Simulation summary

[r2SCAN+rVV10] (101) face of alpha-cristobalite SiO2 carrying 4.9 hydroxyls per square nanometre as single silanols, N atom (in C16H41N4Nb; bonded to H, 2 C and Nb; donating an H bond to O; N-C 1.49 Å, N-Nb 2.38 Å) of reacted Nb(NtBu)(NEt2)3 (turned into C16H41N4Nb (with H2 from the slab, on O)), coverage 0.61 per nm² (remark: other products may be lower): length of the N–H bond = 1.02 angstrom, length of the hydrogen bond donated to oxygen, measured between H and the acceptor = 2.27 angstrom, height relative to the topmost heavy atom of the surface before adsorption = 1.5 angstrom
[r2SCAN with semicore states] low-density a-InGaZnO4 model with ρ = 5.53 g·cm⁻³, O atom (bonded to 1 In, 1 Ga and 1 Zn at 1.86 to 2.11 Å), defect-free, quenched sample 7 (remark: such values missed their lab check; a learned potential made the glass): C_Q (e²qQ/h) of ¹⁷O = 4.40 MHz